{"formula": "TiAl3-type NbGa3", "xc": "DFT-PBEsol", "density of states within about 0.2 eV of the Fermi energy [states/eV per atom]": 0.160, "average electron speed at the Fermi level [10⁵ m/s]": 3.505, "direction-averaged Drude plasma frequency [eV]": 2.303, "intraband plasma energy for polarisation parallel to the basal plane [eV]": 2.217, "intraband plasma frequency ωp (E ∥ c) [eV]": 2.465, "⟨ρλ⟩ (orientational average) [10⁻¹⁶ Ω m²]": 44.74}